DFT results

1. N$_{2}$TaTi in I4$_{1}$/amd, Sn replacing N, ordered phase of the alloy: RPBE on r²SCAN geometries (remark: not checked against measurements) dissolution energy of Sn with bulk Sn and N$_{2}$ as reference states 9.78 eV
2. reaction 3 WO2Cl2(g) + 2 CH3CH2I(g) → W(s) + 2 WOCl3(g) + 4 CO(g) + 4 H2(g) + 2 HI(g): rev-vdW-DF2 (remark: this method missed its lab check, putting depositions too far uphill) ΔE$_{elec}$ of reaction 10.44 eV, free energy change of the reaction at 200 °C, 1 bar of each gas 4.59 eV, free energy change of the reaction at 300 °C, 1 bar of each gas 3.61 eV, free energy change of the reaction at 400 °C, 1 bar of each gas 2.63 eV
3. bare β-Si$_{3}$N$_{4}$ (10$\bar{1}$0) surface, O atom (in C2H3O2; bonded to C, and to Si of the surface; one of 2 alike) of reacted acetic acid (split into C2H3O2 (on Si) and H (on N)), adsorption density 0.76 nm⁻²: PBEsol ΔSCF on r²SCAN+rVV10 geometries (remark: its lab check passed, but had no case like this; other products may be lower; less sure, as electrons probably drifted into a level that the hole pulls down) O 1s binding energy (referenced to the vacuum level of the adsorbate-free surface, calibrated to one measured line) 540.26 eV
4. a single W adatom on Cu(111) with Au in a quarter of its top layer: transition-state theory on PBEsol with r²SCAN+rVV10's prefactor (remark: not checked against measurements; the added element's arrangement is assumed) Γ$_{hop}$ per path in the easiest direction at 25 °C 3.3e+08 s⁻¹, Γ$_{hop}$ per path in the easiest direction at 100 °C 1.8e+09 s⁻¹, Γ$_{hop}$ per path in the easiest direction at 250 °C 1.2e+10 s⁻¹, Γ$_{hop}$ per path in the easiest direction at 400 °C 3.6e+10 s⁻¹
5. sapphire (aluminum(III) oxide), C replacing O neighboring Cl replacing O, charge 0, spin 1/2, about C1 symmetry, nucleus: Al with 3 O at 1.76 to 1.87 Å, 1 C at 1.97 Å and 1 Cl at 2.19 Å, 1.97 Å from the atom with the most spin: DFT-HSE06 (remark: the isotropic part lacks core polarization) isotropic ²⁷Al HFCC 37.7 MHz, ²⁷Al dipolar hyperfine coupling b (A$_{∥}$ = a$_{iso}$ + 2b) 5.02 MHz
6. vacuum-separated HfO$_{2}$ (100) slab containing 6 cation planes and constructed from the non-centrosymmetric orthorhombic structure (space group Pca2_1), 1×2 surface cell, polar axis c, bare, 1 Ta and 1 N replacing Hf and O respectively per 51 Å² cell, dopants one cation layer beneath the surface: r²SCAN+rVV10 (remark: not checked against measurements; the doped film is only metastable; the k-mesh can miss a band edge) IP (surface near the dopants) 7.55 eV, ionisation energy of the far face 7.67 eV, electron affinity of the surface near the dopants 3.56 eV, far-side electron affinity 3.68 eV, calculated E$_{gap}$ (counting any surface states) 3.99 eV
7. InGaZnO4 (R3m) with Pb on 25% of the Zn sites (3.1×10²¹ cm⁻³), crystal with Ga and Zn in separate layers, periodic array of neutral dopants, at the undoped r2SCAN lattice, site symmetry m, no spin-orbit coupling: HSE06 on r²SCAN geometries (remark: not checked against measurements; the host is distorted throughout the cell; the conduction band edge is ill-defined) ΔE of the lowest split CBM level (doped minus undoped) -1.991 eV, spectral weight of the lowest sublevel of the split CBM 46 %, energy shift on doping of the second-lowest component of the split conduction band minimum 0.954 eV, unfolded spectral weight of the second-lowest component of the split conduction band minimum 52 %
8. Al(N(CH3)2)(acac) adsorbed on Al/Cu-terminated θ-CuAl2(101), acac: acetylacetonate: rev-vdW-DF2 shortest Al–Cu bond length between adsorbate and surface 2.37 Å, shortest bond from adsorbate Al to surface Al 2.81 Å, shortest C–Al bond length between adsorbate and surface 2.10 Å, shortest O–Al bond length between adsorbate and surface 1.91 Å, shortest N–Al bond length between adsorbate and surface 2.02 Å, largest C-C bond length inside the adsorbate 1.53 Å
9. amorphous phase of In-Ga-Zn-O with 2:3:1 cation stoichiometry, O atom (bonded to 1 In and 2 Ga at 1.88 to 2.08 Å), quenched structure 4, no defects: r²SCAN with semicore states (remark: such values missed their lab check; a learned potential made the glass) nuclear quadrupole coupling constant C_Q of ¹⁷O 5.10 MHz
10. SiH$_{2}$Cl on the Si-terminated tetragonal MoSi$_{2}$(112) surface at an initial I coverage of 5.6 atoms/nm², in-plane cell area 1.24 nm²: RPBE//rev-vdW-DF2 (remark: the same calculation in rev-vdW-DF2 missed its lab check on clean surfaces; the surface itself rearranges; the layer rearranges into a higher form than its reference, and a lower one may exist; an adsorbed state may be short-lived; the search may have missed a lower arrangement of the layer) formation energy E$_{f}$ with respect to gaseous SiH$_{4}$, HCl and H$_{2}$ 0.66 eV, ΔE$_{ads}$ relative to the clean surface (positive = weaker adsorption) 1.82 eV
11. SiO2 on Si(111), O atom (bonded to 1 H at 0.96 Å and 1 Si at 1.61 Å with an angle of 115°; 3.1 Å from the defect's centre; 4.5 Å into the amorphous SiO2 from the interface) at a Si dangling bond (backed by two O and one Si) with added F (charge 0; 1.6 Å into the amorphous SiO2 from the interface) in a stack: PBEsol ΔSCF on HSE06 geometries (remark: atoms' shifts narrowly missed their lab check; one small model of the interface) O 1s binding energy shift relative to the average inside the defect-free amorphous SiO$_{2}$ -0.11 eV, O 1s core-level shift in the initial-state approximation, relative to the average for atoms inside the amorphous SiO$_{2}$ in the absence of the defect -0.35 eV, final-state contribution to the O 1s core-level shift relative to the mean line inside defect-free amorphous SiO$_{2}$ 0.24 eV
12. fluorinated m-ZrO$_{2}$($\bar{1}$11) with 18.0 F/nm², reaction Zr(OH)* + F* + H2O(g) → Zr(OH)2* + HF(g) at a top Zr atom (originally bonded to 6 F; already out on the surface, 6.4 Å from its lattice site), reconstructed surface, 1.33 nm² cell: r²SCAN+rVV10 (remark: not checked against measurements; a state may be metastable; includes a rearrangement of the surface; the surface has many rebuilt forms, and lower ones may exist; the surface is metastable, as it has a lower form) reaction energy of ligand uptake 0.09 eV
13. gas-phase dissociation CoCp(PF3)⁺ → Co(PF3) + Cp⁺: ωB97M-V//ωB97X-D3(BJ) (remark: not checked against measurements; a ground state's spin is unsure; spin-contaminated) energy of dissociation at 0 K 5.11 eV
14. surface decomposition of AlHI* to AlI* + H* on the Al termination of NiAl(100): rev-vdW-DF2 (remark: this method puts whole depositions too far uphill) energy change of the surface reaction, each species adsorbed on its own -0.32 eV
15. wurtzite GaN in P63mc, Mg on Ga's site next to Mn on Ga's site, charge 0, spin 3/2, about Cs symmetry: DD-PBE0 on HSE06 geometries total spin population on the Ga atoms 0.10 electrons, total spin population on the Mg atoms 0.00 electrons, total spin population on the Mn atoms 2.97 electrons, total spin population on the N atoms -0.08 electrons
16. Al(CH$_{3}$)I* → AlI* + CH$_{3}$* on the Al/Cu-terminated η2-CuAl(001) surface, indexed with b < c < a: RPBE//rev-vdW-DF2 barrier height from the adsorbed reactant to the transition state 0.61 eV
17. reaction Ru(acac)2(CO)2* → Ru(CH3C(O)CC(CH3)O)(acac)(CO)2* + H* on Al-terminated RuAl(100) precovered with 14.9 Al per nm², 1.61 nm² cell, acac: acetylacetonate: RPBE//rev-vdW-DF2 (remark: the program warned about an electronic state; an adsorbed state may be short-lived; the layer is metastable; the reactant is unbound in this method, so this means little) barrier height from the adsorbed reactant to the transition state 1.68 eV
18. monoclinic hafnium(IV) oxide in P2$_{1}$/c, Nb replacing Hf neighboring Y replacing Hf, charge +1, spin 1/2, about C1 symmetry, nucleus: O with 3 Hf at 2.03 to 2.16 Å, 2.74 Å from the atom with the most spin: DFT-HSE06 l = 1 component of the spin population in the atom's PAW sphere 0.054 electrons
19. Al$_{5}$Mo in R$\bar{3}$c, O at an interstitial site neighboring a vacancy on the Al sublattice, vacancy on the 12c Al site, in a hole beside the vacant site: PBEsol + defect scattering theory (remark: not checked against measurements) orientationally averaged specific residual resistivity (dilute limit) 28.1 μΩ cm per at.%
20. amorphous SiO2 on amorphous InGaZnO4 (model 2), In atom (bonded to 5 O at 1.99 to 2.39 Å; 4.2 Å from the defect's centre; 1.2 Å into the amorphous InGaZnO4 from the interface) at N on O's site with added H (charge +6; 0.2 Å into the amorphous InGaZnO4 from the interface) in a stack: DFT-HSE06 (remark: one small model of the interface; includes a wider rearrangement of the stack; an unsure alignment) IAO partial charge on In in the ground state 1.26 e
21. N_O defect near the interface between amorphous Al$_{2}$O$_{3}$ and the amorphous InGaZnO$_{4}$ beneath it, 6.6 Å from interface 2 in a-InGaZnO$_{4}$, coordinated by 2 Ga, 1 In and 1 Zn: DFT-r2SCAN (remark: one site in one model; includes a wider rearrangement of the stack; not converged with the cell's size; an unsure charge correction; the same calculation in HSE06 missed its lab check) effective correlation energy U for defect charge q = +4 0.63 eV
22. gas-phase dissociative electron attachment e⁻ + Ni(OH)(dmamp) → Ni(dmamp) + OH⁻, dmamp: 1-dimethylamino-2-methyl-2-propoxo: r²SCAN-D4//ωB97X-D3(BJ) (remark: not checked against measurements) thermochemical onset at 0 K 2.72 eV
23. α-cristobalite SiO2(101) with 4.9 single silanols per nm², band of the rock of CH2 bonded to two C (the highest in wavenumber of 5 such; one mode per cell) at the reacting site after the step O-H* + Ir(EtCp)(cod) → O-Ir(cod)* + EtCpH (cod = 1,5-cyclooctadiene), 1.6 nm² cell: rev-vdW-DF2 (remark: such values missed their lab check in r2SCAN+rVV10; the product may have lower forms) ν̃_harm 1061 cm⁻¹
24. non-crystalline In-Ga oxide of metal composition In:Ga = 2:1, Ga atom (bonded to 4 O; 3.71 Å from the defect) at interstitial H (charge -1; as H on metal; nearest metals Ga at 1.6 Å, In at 2.3 Å, In at 2.9 Å, In at 3.5 Å and In at 3.6 Å): HSE06 on r²SCAN geometries (remark: such values missed their lab check; a learned potential made the glass; usually not the lowest form at this charge; includes a lasting rearrangement of the glass) ⁷¹Ga C_Q 22.7 MHz
25. La on Cu's site in amorphous Cu50Zr50, mean over sites: RPBE on r²SCAN geometries (remark: not checked against measurements; a learned potential made the glass; some hops differ from the host atom's; only 1 site gave a value; sites were chosen for an easy hop of the host's atom) E$_{b}$(solute–V_Cu), neighbouring pair, positive for attraction -0.38 eV
26. cubic yttrium sesquioxide in Ia$\bar{3}$, Hf replacing Y, on Y bonded to 6 O at 2.28 Å on average, magnetization 0 μB per cell at charge +1 and 1 μB per cell at charge 0, not the lowest-energy form at charge +1: DFT-HSE06 (remark: the host also self-traps holes; such energies were too low in their lab check) photon energy of vertical emission on hole capture at charge 0, if radiative 3.84 eV
27. reaction Ir(MeCp)(chd)* → Ir(chd)* + (MeCp)* on Ir(211) precovered with 1.6 (MeCp) per nm², 1.82 nm² cell, chd: 1,3-cyclohexadiene: harmonic transition-state theory on optB88-vdW//rev-vdW-DF2 (remark: the same calculation in rev-vdW-DF2 missed its lab check on clean surfaces' barriers; an adsorbate's ring lies on the surface, and has nearly left its metal; may be too fast, as any rise to the separated fragments isn't counted) log10 of the forward rate coefficient in s⁻¹ at 200 °C 10.2, log10 of the forward rate coefficient in s⁻¹ at 300 °C 10.8, log10 of the forward rate coefficient in s⁻¹ at 400 °C 11.3
28. ditantalum carbide in P$\bar{3}$m1, Cl bound to the Ta vacancy: r²SCAN+rVV10 on rescaled r²SCAN geometries (remark: not checked against measurements; the lowest interstitial has a host atom off its site, which may take a high barrier to reach; in the undisturbed crystal it would dissolve less, bind to vacancies more strongly and perhaps move faster) log₁₀(N$_{vac}$/N$_{host}$) for a trapped Cl fraction of 0.5 at T = 100 °C -81.6, log₁₀(N$_{vac}$/N$_{host}$) for a trapped Cl fraction of 0.5 at T = 400 °C -45.0, log₁₀(N$_{vac}$/N$_{host}$) for a trapped Cl fraction of 0.5 at T = 800 °C -28.1
29. aqueous species Zn(C$_{10}$H$_{13}$N$_{2}$O$_{8}$)⁻, octahedral, singlet, ligand bound by 2 amine N and 4 carboxyl O, protonated at carboxyl O; ligand, in any protonation state: ethylenediaminetetraacetate: B3LYP-D4/C-PCM with 12 explicit outer waters average distance from zinc to the coordinated carboxyl oxygen 2.088 Å, mean zinc–amine nitrogen bond length 2.210 Å, n$_{HB}$ donated to outer-shell waters 1, number of H-bonds accepted by the solute from the outer waters 9
30. CO_ad → C$_{ad}$ + O_ad on Hf/N-terminated HfN(100): rev-vdW-DF2 (remark: not checked against measurements) energy change of the surface reaction, each species adsorbed on its own -0.11 eV
31. chlorine substituting for oxygen in amorphous indium gallium oxide with In:Ga = 1:5, site-averaged: HISS (remark: a learned potential made the glass; not checked against measurements; the sites that gave a value needn't be typical) reaction energy for filling the oxygen vacancy with ½Cl$_{2}$ (charge state +2 → +1, Fermi level at the CBM, negative if favorable) -2.87 eV
32. pentatitanium trisilicide in P6$_{3}$/mcm, Os diffusion via vacancies, substitutional on the Ti site, paired with V_Ti: optB86b-vdW on r²SCAN geometries (remark: not checked against measurements) vacancy–solute binding energy, positive for attraction 0.14 eV